| crystal | symmetry | case | theory | remark | result |
|---|---|---|---|---|---|
| Co$_{2}$MoNi | I-4m2, #119 | - | PET-OMat-S (machine-learned potential) | - | volume per atom 11.7 Å^3/atom |
| Sn2GeSiO8 | Imm2 | (010) surface, 9.7 Å film | HSE06 hybrid DFT | - | surface energy per unit area 1.01 J m-2 |
| Ag$_{2}$Se$_{3}$Sn | Fdd2, #43 | (010) slab, slab thickness = 19.2 Å | MACE-MPA-0 (machine-learned potential) | - | surface energy per unit area 0.29 J m-2 |
| Br$_{6}$Ta$_{2}$Zn | C2/m, #12 | - | DFT-LDA | doubtful: it includes the strain energy of another functional's geometry | ΔH$_{f}$ -1.00 eV atom⁻¹ |
| InLa$_{2}$O$_{6}$Sc | P2$_{1}$/c, #14 | - | DFT (PBEsol) | - | a 8.149 Å; unit cell dimension b 5.664 Å; length of lattice vector c 5.847 Å; volumetric mass density 6.565 g/cm³; average nearest-neighbor distance 2.164 Å; conventional-cell β 90.15 deg |
| Ba2CaAu | P4/mmm | neutral Ca interstitial, 32-atom cell, from the pure elements | HSE06 hybrid DFT | doubtful: it includes the strain energy of another functional's geometry | formation energy E$_{f}$ 1.66 eV |
| Ag$_{2}$Al$_{3}$Co$_{3}$ | C2, #5 | neutral Al-on-Ag antisite (Al$_\text{Ag}$) (next to 2 Ag, 6 Al and 4 Co), 32-atom supercell, elemental reference states | DFT (PBEsol) | - | formation energy E$_{f}$ -0.47 eV |
| BiSbSrZn | I4/mmm, #139 | (100) slab, slab thickness = 11.2 Å | AM05 | - | electron work function 3.64 eV |
| Co$_{3}$Nb$_{2}$Sn | P6$_{3}$/mmc, #194 | (10-10) slab, slab thickness = 8.6 Å | r2SCAN meta-GGA | - | electronic DOS in a window of about ±0.2 eV centered on the Fermi energy 1.143 states/eV per atom |
| AcIPt | - | free-standing 2D crystal | r2SCAN meta-GGA | - | ionization potential 4.96 eV |
| In5AlP4Sb2 | Pm | - | DFT-LDA | doubtful: it includes the strain energy of another functional's geometry | ΔH$_{f}$ -0.17 eV atom⁻¹ |
| ordered CdS$_{0.6}$Se$_{0.4}$ | Cm, #8 | - | PET-MAD-S 1.6+D3(BJ) (machine-learned potential) | - | volume per atom 26.3 Å^3/atom |
| rocksaline MgMoN$_{2}$ | - | Au replacing Mo (Au$_\text{Mo}$), 1 out of 8 | MACE-MPA-0 (machine-learned potential) | doubtful | energy of substitution 5.67 eV |
| H$_{2}$HfSe$_{2}$ | C2/m, #12 | - | DFT-LDA | - | harmonic mean of the directional hole effective masses 0.252 m₀ |
| A15 Nb$_{3}$Si | Pm-3n, #223 | Co replacing Nb (Co$_\text{Nb}$), 1 out of 24 | r2SCAN meta-GGA | - | electronic DOS in a window of about ±0.4 eV centered on the Fermi energy 0.888 states/eV per atom |
| alpha-lead(IV) oxide | Pbcn, #60 | - | r2SCANh | doubtful: the k-mesh, or the interpolation on it, may be too coarse | theoretical highest occupied to lowest unoccupied eigenvalue gap 0.000 eV |
| Ag3TeSe4 | Pmn21 | - | HSE06 hybrid DFT | - | electronic DOS in a window of about ±0.4 eV centered on the Fermi energy 0.283 states/eV per atom |
| Cd$_{2}$S$_{3}$Se$_{2}$Zn$_{3}$ | Imm2, #44 | (100) slab, slab thickness = 4.0 Å | HSEsol+SOC | - | electron affinity χ 3.30 eV |
| Co$_{3}$Fe$_{2}$Mn | P4/mmm, #123 | (101) slab, slab thickness = 10.7 Å | HSE06 hybrid DFT | - | electronic DOS in a window of about ±0.2 eV centered on the Fermi energy 0.177 states/eV per atom; highest spin magnetic moment among all atomic sites 4.055 μ_B |
| VRu3 | Pm-3m | (111) surface, 8.7 Å film | DFT (PBEsol) | - | surface energy per unit area 2.50 J m-2 |
| Mg$_{8}$Nb$_{3}$O$_{18}$Ta | P3, #143 | - | HSE06 hybrid DFT | - | ΔH$_{f}$ -2.92 eV atom⁻¹ |
| Hf3VCo4Si4 | Pm | - | r2SCAN meta-GGA | - | electronic DOS in a window of about ±0.4 eV centered on the Fermi energy 0.652 states/eV per atom; energy relative to the composition-weighted average of HfCoSi and VCoSi in their Pnma forms 16.89 meV/atom |
| Al$_{2}$Ni$_{3}$ | Fdd2, #43 | (100) slab, slab thickness = 4.2 Å | HSE06 hybrid DFT | - | electronic DOS in a window of about ±0.2 eV centered on the Fermi energy 0.513 states/eV per atom |
| URh2Ge2 | P4/nmm | - | DFT (PBEsol) | not the ground state | total magnetic moment per atom 0.39 μ_B/atom |